Computed values

PBEsol run on GeMoTe3, sheet finished: electron affinity = 4.60 eV
PBEsol run on ScAsSe2Te, sheet (remark: doubtful) finished: electron affinity = 5.10 eV
HSE06@PBE run on ZrHfS2Se2, sheet finished: electron affinity = 4.72 eV
RPBE run on Cd3ICl5, sheet (remark: doubtful) finished: electron affinity = 3.48 eV
revPBE run on Sn2SeS3, sheet, +1.5% in-plane biaxial strain finished: electron affinity = 5.22 eV
PBE0@PBE run on Bi3SbSe2Te4, sheet (remark: doubtful) finished: electron affinity = 4.26 eV
PBEsol run on ScInSb2Te6, sheet (remark: doubtful) finished: electron affinity = 4.78 eV
MS2 run on Cd2PCl, sheet, +0.8% uniaxial strain in its plane, at right angles to a shortest lattice vector (remark: doubtful) finished: electron affinity = 4.39 eV
HSE06 run on TiSSe, sheet, lattice parameters set to SnSSe values (remark: doubtful) finished: electron affinity = 5.10 eV
LDA run on GeSb2Se2Te2, sheet (remark: doubtful) finished: electron affinity = 5.36 eV
PBE+D3(BJ) run on Ga2SeS, sheet, +1.5% in-plane biaxial strain (remark: doubtful) finished: electron affinity = 3.94 eV
r²SCAN run on CdF2, sheet finished: electron affinity = 4.57 eV
rev-vdW-DF2 run on GeSb2Se4, sheet, -2% biaxial strain in its plane (remark: doubtful) finished: electron affinity = 5.37 eV
PBE run on WMoSe4, sheet, +2% in-plane biaxial strain finished: electron affinity = 4.03 eV
LDA run on GeSe, sheet finished: electron affinity = 3.57 eV
HSE06 run on InSe, sheet, +2% in-plane biaxial strain finished: electron affinity = 4.52 eV
HSE06@PBE run on W2SnS5Se, sheet (remark: doubtful) finished: electron affinity = 5.02 eV
r²SCAN run on PbS, sheet finished: electron affinity = 2.54 eV
r²SCAN run on PbZrBr6, sheet, -3% in-plane biaxial strain finished: electron affinity = 4.18 eV
LAK run on SnGeS4, sheet finished: electron affinity = 5.33 eV
PBE run on BiInSeTe2, sheet finished: electron affinity = 4.90 eV
PBE+D3(BJ) run on InTe, sheet finished: electron affinity = 3.50 eV
PBE run on InGe2SbS5, sheet, +2.4% in-plane biaxial strain (remark: doubtful) finished: electron affinity = 5.00 eV
HSE06@PBE run on MoSe2, sheet finished: electron affinity = 3.33 eV